| Formula | Case | Theory | Remark | Formation energy (charge +2) [eV] |
|---|---|---|---|---|
| interstitial Zn near the interface of amorphous HfO2 on amorphous InGaZn4O7 | 7.1 Å into the amorphous InGaZn4O7 from interface 2, bonded to 4 O + 1 Zn at charge +2, Fermi level at the VBM of amorphous InGaZn4O7, against hcp Zn | HSE06 | one site in one model; a hybrid's energy for a metal is a doubtful reference; not checked against measurements | -4.87 |